DFT results

PBEsol+SOC gives a two-dimensional crystal of TaS2 (+4% biaxial strain in its plane) a workfunction of 6.04 eV. revPBE predicts that a two-dimensional crystal of ZrSnSSe3 has a workfunction of 5.85 eV. DFT (LDA) predicts that a two-dimensional crystal of ZnGeSe3 (remark: doubtful) has a workfunction of 6.32 eV. DFT-PBEsol gives a two-dimensional crystal of H2FeO2 (+0.5% biaxial strain in its plane) a workfunction of 1.54 eV. DFT (LDA) gives a two-dimensional crystal of GeBiSbS4 (+3.2% biaxial strain in its plane) (remark: doubtful) a workfunction of 6.29 eV. DFT-PBEsol gives a sheet of TaWS4 (+2.25% uniaxial strain in its plane, at right angles to a shortest lattice vector) a workfunction of 5.89 eV. SCAN gives a two-dimensional crystal of TiSSe (+2.4% uniaxial strain in its plane, at right angles to a shortest lattice vector) a workfunction of 5.51 eV. DFT-PBE gives a two-dimensional crystal of TaAsCl (remark: doubtful) a workfunction of 5.09 eV. DFT-PBEsol gives a two-dimensional crystal of CoCrS2Br2 (-1.6% biaxial strain in its plane) (remark: doubtful) a workfunction of 5.43 eV. DFT-PBE gives a two-dimensional crystal of WSe2 (on the lattice of PtSe2) a workfunction of 4.93 eV. DFT-r2SCAN gives a two-dimensional crystal of TaWTe4 a workfunction of 4.99 eV. DFT-PBE predicts that a two-dimensional crystal of Mn2VSbS5 (remark: doubtful) has a workfunction of 5.34 eV. DFT-PBEsol predicts that a sheet of MoTe2 has a workfunction of 4.51 eV. DFT-r2SCAN gives a two-dimensional crystal of LuTe3 (remark: doubtful) a workfunction of 5.35 eV. DFT-PBE predicts that a two-dimensional crystal of Fe2PCl (remark: doubtful: the cells may differ in a second way, such as a distortion that only some of them made, so their differences needn't come from the stated change) has a workfunction of 5.49 eV. DFT-r2SCAN gives a two-dimensional crystal of SnTeSe a workfunction of 5.47 eV.